Simulation summary

Task: estimate the r²SCAN+rVV10 result for KTlTe5 [No. 8].
Answer: imaginary part of the dielectric constant due to interband transitions at 0.5 eV 1.2, imaginary part of the dielectric constant due to interband transitions at 0.75 eV 16, imaginary part of the dielectric constant due to interband transitions at 1 eV 17, imaginary part of the dielectric constant due to interband transitions at 1.25 eV 12, imaginary part of the dielectric constant due to interband transitions at 1.5 eV 13 and imaginary part of the dielectric constant due to interband transitions at 2 eV 22

Task: estimate the r2SCAN result for WCr3 [No. 123].
Answer: magnitude of the W spin magnetic moment with spin-orbit coupling 0.67 μ_B and total spin moment M_spin with spin–orbit coupling (SOC) 0.13 μB per formula unit